hydroxylated monoclinic HfO2(-111) with 2.3 terminal and 2.3 bridging OH/nm², reaction O-H* + Cu(acac)2 → O-Cu(acac)* + Hacac (first ligand exchange), 1.31 nm² simulation cell / r2SCAN+rVV10 (remark: crowded by its periodic images) / Bader charge of the reacting H atom at the transition state: 0.66 e / Bader charge of the reacting Cu atom at the transition state: 1.26 e
hydroxylated anatase TiO2(001), with 4.7 terminal OH per nm², reaction O-H* + O-Ti(C5Me5)(OMe)2* → (O)2Ti(C5Me5)(OMe)* + MeOH (later ligand exchange; following O-H* + Ti(C5Me5)(OMe)3 → O-Ti(C5Me5)(OMe)2* + MeOH; the grafted Ti is bonded to one O of the surface), 1.28 nm² cell / r2SCAN+rVV10 / Bader charge of the reacting H atom at the transition state: 0.65 e / Bader charge of the reacting Ti atom at the transition state: 2.12 e